{"formula": "Ga2AsN", "sg": "P-4m2", "xc": "r2SCAN+D4", "bulk modulus B0 [GPa]": 115}
{"formula": "tetragonal BTaO4", "sg": "No. 141", "case": "Si on the B site (Si_B), sublattice concentration 1/6", "xc": "MACE-MPA-0+D3(BJ) (machine-learned potential)", "substitution energy E_sub [eV]": 0.38}